DFT results

| crystal | symmetry | system | functional | result | experiment |
|---|---|---|---|---|---|
| antifluorite dilithium telluride | - | +1.5% uniaxial strain along [001] | PBE0@PBE | theoretical minimum vertical band gap 4.510 eV | - |
| Cu3Sb | Pmmn | on the lattice of Ni3Sb | SCAN | density of states N(E) averaged over approximately EF ± 0.2 eV 0.135 states/eV per atom | - |
| CuAgBr₂ | R3m, rhombohedral | +1.5% uniaxial strain along [0001] | DFT (PBE) | electron effective mass 0.14 m₀ | - |
| VTiGe₄ | F222, orthorhombic | +2% uniaxial strain along [010] | DFT-LDA | density of states N(E) averaged over approximately EF ± 0.2 eV 0.479 states/eV per atom | - |
| ordered GeSe₀.₅Te₀.₅ | - | isolated sheet | rev-vdW-DF2 | a-axis length 4.089 Å; unit cell dimension b 4.286 Å; vertical height h between the lowest and highest atoms 8.765 Å | - |
| AlPtCo₂ | Pmmm, orthorhombic | -0.8% biaxial strain in the (100) plane | DFT (PBEsol) | volume per atom 12.1 A^3/atom | - |
| As₂SeTe₂ | C2/m, monoclinic | - | PET-OMat-S+D3(BJ) (machine-learned potential) | volume per atom 25.8 A^3/atom | - |
| ordered In₀.₅Al₀.₅N | Pna2₁, orthorhombic | - | HSE06 hybrid DFT | theoretical band gap Eg 2.79 eV | In0.5Al0.5N (alloy, wurtzite, P63mc): optical gap = 2.56 eV (film, sputtered on sapphire, degenerate n-type 10^20-10^21 cm-3, Burstein-Moss shifted) |